Calculated properties

Compound, Method, Remark, Reaction energy at infinite separation of the adsorbed species [eV]
the reaction MoOCl4* + B* → MoOCl3* + BCl* on Mo(321), optB88-vdW//rev-vdW-DF2, this method puts whole depositions too far uphill, -0.84
CH₂C(CH₂)CHO(ads) → CH₂C(CH₂)CO(ads) + H(ads) on the Ru(0001) surface, RPBE//rev-vdW-DF2, not checked against measurements, -0.20